Q: What does GLLB-SC give for rutile stannic oxide?
A: The orientationally averaged effective hole mass (harmonic average) is 1.731 m_e.

Task: estimate the PBEsol result for cubic KTO (biaxially strained by -1.2% in the (001) plane) (remark: doubtful).
Answer: orientationally averaged effective hole mass (harmonic average) 1.427 m_e